{"formula": "ruthenium monosilicide (RuSi)", "sg": "Pm-3m", "case": "vacancy-assisted Ta migration, substitutional on the Ru site, paired with V_Ru", "xc": "RPBE on r²SCAN geometries", "remark": "the same calculation in r2SCAN missed its lab check; an upper bound", "Ea for diffusion at constant cv [eV]": 3.07}
{"formula": "tantalum(III) nitride (TaN)", "sg": "P-6m2", "case": "vacancy-assisted Sb migration, substitutional on the Ta site, paired with V_Ta", "xc": "optB86b-vdW on r²SCAN geometries", "remark": "the same calculation in r2SCAN missed its lab check", "Ea for diffusion at constant cv [eV]": 3.22}
{"formula": "RuTi", "sg": "Pm-3m", "case": "vacancy-assisted Na migration, substitutional on the Ti site, paired with V_Ti", "xc": "r2SCAN", "remark": "this method missed its lab check; may not be converged with the cell's size; an upper bound", "Ea for diffusion at constant cv [eV]": 2.85}
{"formula": "Nb₄N₃", "sg": "I4/mmm", "case": "vacancy-assisted Re migration, substitutional on the Nb site, paired with V_Nb", "xc": "optB86b-vdW on r²SCAN geometries", "remark": "the same calculation in r2SCAN missed its lab check", "Ea for diffusion at constant cv [eV]": 3.42}
{"formula": "TiAl3", "sg": "I4/mmm", "case": "Cd migration by the vacancy mechanism, on Al's site, paired with a vacancy of Al", "xc": "optB86b-vdW on r²SCAN geometries", "remark": "the same calculation in r2SCAN missed its lab check; an upper bound", "Ea for diffusion at constant cv [eV]": 0.62}
{"formula": "TaC", "sg": "Fm-3m", "case": "Cd migration by the vacancy mechanism, on C's site, paired with a vacancy of C", "xc": "r2SCAN", "remark": "this method missed its lab check", "Ea for diffusion at constant cv [eV]": 3.00}
{"formula": "Ru₂Al₃", "sg": "I4/mmm", "case": "vacancy-assisted Mn migration, substitutional on the Al site, paired with V_Al", "xc": "PBEsol on r²SCAN geometries", "remark": "the same calculation in r2SCAN missed its lab check; an upper bound", "Ea for diffusion at constant cv [eV]": 0.84}
{"formula": "gold dialuminide (AuAl₂)", "sg": "Fm-3m", "case": "vacancy-assisted Sc migration, substitutional on the Al site, paired with V_Al", "xc": "RPBE on r²SCAN geometries", "remark": "the same calculation in r2SCAN missed its lab check", "Ea for diffusion at constant cv [eV]": 0.77}
{"formula": "titanium monosilicide (TiSi)", "sg": "Pnma", "case": "vacancy-assisted Ge migration, on the Si site, paired with a V_Si, axes b < c < a", "xc": "optB86b-vdW on r²SCAN geometries", "remark": "the same calculation in r2SCAN missed its lab check", "Ea for diffusion at constant cv [eV]": 2.74}
{"formula": "titanium disilicide (TiSi₂)", "sg": "Cmcm", "case": "vacancy-assisted Sc migration, Ti-site substitution plus Ti vacancy, a < c < b cell convention", "xc": "PBEsol on r²SCAN geometries", "remark": "the same calculation in r2SCAN missed its lab check; an upper bound", "Ea for diffusion at constant cv [eV]": 5.02}
{"formula": "Ni₂Al₃", "sg": "P-3m1", "case": "vacancy-assisted Ca migration, substitutional on the Al site, paired with V_Al", "xc": "optB86b-vdW on r²SCAN geometries", "remark": "the same calculation in r2SCAN missed its lab check", "Ea for diffusion at constant cv [eV]": 0.46}
{"formula": "dinickel silicide (Ni₂Si)", "sg": "Pnma", "case": "vacancy-assisted Ag migration, Ni-substitutional, in a pair with V_Ni, axes chosen so that c > a > b", "xc": "optB86b-vdW on r²SCAN geometries", "remark": "the same calculation in r2SCAN missed its lab check", "Ea for diffusion at constant cv [eV]": 1.01}
{"formula": "tungsten monocarbide (WC)", "sg": "P-6m2", "case": "vacancy-assisted Be migration, substitutional on the W site, paired with V_W", "xc": "PBEsol on r²SCAN geometries", "remark": "the same calculation in r2SCAN missed its lab check; may not be converged with the cell's size", "Ea for diffusion at constant cv [eV]": 2.53}
{"formula": "OsAl", "sg": "Pm-3m", "case": "vacancy-assisted Ti migration, from substitutional Ti on the Os sublattice plus an Os vacancy, the most stable pair having Ti on an Al site", "xc": "PBEsol on r²SCAN geometries", "remark": "the same calculation in r2SCAN missed its lab check; an upper bound", "Ea for diffusion at constant cv [eV]": 2.75}
{"formula": "titanium(IV) carbide (TiC)", "sg": "Fm-3m", "case": "vacancy-assisted Li migration, substitutional on the Ti site, paired with V_Ti", "xc": "optB86b-vdW on r²SCAN geometries", "remark": "the same calculation in r2SCAN missed its lab check; a lower path may be missing", "Ea for diffusion at constant cv [eV]": 3.28}
{"formula": "ZrSi2", "sg": "Cmcm", "case": "Ti migration by the vacancy mechanism, on Zr's site, paired with a vacancy of Zr, axes c < a < b", "xc": "optB86b-vdW on r²SCAN geometries", "remark": "the same calculation in r2SCAN missed its lab check", "Ea for diffusion at constant cv [eV]": 4.84}
{"formula": "Ta2C", "sg": "P-3m1", "case": "Cr migration by the vacancy mechanism, on Ta's site, paired with a vacancy of Ta", "xc": "optB86b-vdW on r²SCAN geometries", "remark": "the same calculation in r2SCAN missed its lab check", "Ea for diffusion at constant cv [eV]": 2.80}
{"formula": "TiB2", "sg": "P6/mmm", "case": "Au migration by the vacancy mechanism, on Ti's site, paired with a vacancy of Ti", "xc": "r2SCAN", "remark": "this method missed its lab check; may not be converged with the cell's size; an upper bound", "Ea for diffusion at constant cv [eV]": 4.70}
{"formula": "trimolybdenum silicide (Mo₃Si)", "sg": "Pm-3n", "case": "vacancy-assisted Li migration, substitutional on the Mo site, paired with V_Mo", "xc": "RPBE on r²SCAN geometries", "remark": "the same calculation in r2SCAN missed its lab check", "Ea for diffusion at constant cv [eV]": 2.06}
{"formula": "columbium carbide (NbC)", "sg": "Fm-3m", "case": "vacancy-assisted Bi migration, substitutional on the C site, paired with V_C", "xc": "PBEsol on r²SCAN geometries", "remark": "the same calculation in r2SCAN missed its lab check; the ideal crystal is unstable in this method", "Ea for diffusion at constant cv [eV]": 3.48}
{"formula": "niobium(III) nitride (NbN)", "sg": "P-6m2", "case": "vacancy-assisted Au migration, substitutional on the N site, paired with V_N", "xc": "RPBE on r²SCAN geometries", "remark": "the same calculation in r2SCAN missed its lab check", "Ea for diffusion at constant cv [eV]": 2.30}
{"formula": "titanium carbosilicide (Ti₃SiC₂)", "sg": "P6₃/mmc", "case": "vacancy-assisted Ag migration, substitutional on the Si site, paired with V_Si", "xc": "optB86b-vdW on r²SCAN geometries", "remark": "the same calculation in r2SCAN missed its lab check", "Ea for diffusion at constant cv [eV]": 0.71}
{"formula": "TaB2", "sg": "P6/mmm", "case": "Mg migration by the vacancy mechanism, on Ta's site, paired with a vacancy of Ta", "xc": "PBEsol on r²SCAN geometries", "remark": "the same calculation in r2SCAN missed its lab check; a structure wasn't relaxed in its final electronic state", "Ea for diffusion at constant cv [eV]": 6.74}
{"formula": "ScAl", "sg": "Pm-3m", "case": "vacancy-assisted Ni migration, substitutional on the Al site, paired with V_Al", "xc": "r2SCAN", "remark": "this method missed its lab check; the whole cell distorts, so it may depend on the cell's size", "Ea for diffusion at constant cv [eV]": 2.29}
{"formula": "niobium subnitride (Nb₂N)", "sg": "P-31m", "case": "vacancy-assisted Be migration, substitutional on the Nb site, paired with V_Nb", "xc": "r2SCAN", "remark": "this method missed its lab check", "Ea for diffusion at constant cv [eV]": 2.33}
{"formula": "W2C", "sg": "P-31m", "case": "Be migration by the vacancy mechanism, on W's site, paired with a vacancy of W", "xc": "RPBE on r²SCAN geometries", "remark": "the same calculation in r2SCAN missed its lab check", "Ea for diffusion at constant cv [eV]": 2.33}
{"formula": "scandium trialuminide (Al₃Sc)", "sg": "Pm-3m", "case": "vacancy-assisted Be migration, substitutional on the Al site, paired with V_Al", "xc": "PBEsol on r²SCAN geometries", "remark": "the same calculation in r2SCAN missed its lab check", "Ea for diffusion at constant cv [eV]": 1.10}
{"formula": "molybdenum mononitride (MoN)", "sg": "Pnma", "case": "vacancy-assisted vanadium migration, on the Mo site, paired with a V_Mo, axes b < c < a", "xc": "RPBE on r²SCAN geometries", "remark": "the same calculation in r2SCAN missed its lab check; the perfect host can distort, which makes this less sure", "Ea for diffusion at constant cv [eV]": 2.28}
{"formula": "niobium disilicide (NbSi₂)", "sg": "P6₂22", "case": "vacancy-assisted Co migration, substitutional on the Nb site, paired with V_Nb", "xc": "RPBE on r²SCAN geometries", "remark": "the same calculation in r2SCAN missed its lab check; an upper bound", "Ea for diffusion at constant cv [eV]": 4.21}
{"formula": "molybdenum monophosphide (MoP)", "sg": "P-6m2", "case": "vacancy-assisted Rh migration, substitutional on the Mo site, paired with V_Mo", "xc": "optB86b-vdW on r²SCAN geometries", "remark": "the same calculation in r2SCAN missed its lab check", "Ea for diffusion at constant cv [eV]": 3.57}
{"formula": "Ta₂AlC", "sg": "P6₃/mmc", "case": "vacancy-assisted Ag migration, substitutional on the Al site, paired with V_Al", "xc": "PBEsol on r²SCAN geometries", "remark": "the same calculation in r2SCAN missed its lab check", "Ea for diffusion at constant cv [eV]": 0.79}
{"formula": "Ti₂AlN", "sg": "P6₃/mmc", "case": "vacancy-assisted Y migration, substitutional on the Al site, paired with V_Al", "xc": "PBEsol on r²SCAN geometries", "remark": "the same calculation in r2SCAN missed its lab check; an upper bound", "Ea for diffusion at constant cv [eV]": 0.41}